Calculated properties

We ran HSEsol+SOC on cubic PtPS [P2₁3, #198] and found that its theoretical electronic band gap is 0.00 eV. When a neutral Se vacancy (VSe) (5-fold site) in rhombohedral La₃Y₃ScSe₈ [R-3m, #166] (supercell of 30 atoms) is calculated with AM05, the electronic DOS in a window of about ±0.4 eV centered on the Fermi energy is 0.534 states/eV per atom. We ran r2SCAN on Li2Ni13Au5 [I-4] (far pair) and found that its electronic DOS in a window of about ±0.4 eV centered on the Fermi energy is 0.944 states/eV per atom, its spin polarization around the Fermi energy is -67.17 %, its total spin magnetic moment of the cell is 8.548 Bohr magnetons and its largest single-site spin moment (m_max) is 0.723 Bohr magnetons. When rhombohedral YScAl₂N₄ [R3m, #160] is calculated with vdW-DF3-opt1, the theoretical lowest direct bandgap is 1.240 eV.